First-principles data

| crystal | case | theory | remark | optical transition level for charge -2 → -1 above E<sub>V</sub> of 4H-SiC [eV] | lattice relaxation energy following the vertical -2 → -1 transition [eV] | total mass-weighted displacement, -1/-2 [amu^½ Å] |
|---|---|---|---|---|---|---|
| substitutional C on the Si site near the SiO<sub>2</sub>/4H-SiC(11-20) interface | 3-C, 1-O bonded site in 4H-SiC, 0.9 Å from interface 1 | HSE06 | one site in one model; one charge is only metastable; this method missed its lab check; includes rebonding | 2.42 | 1.00 | 1.7 |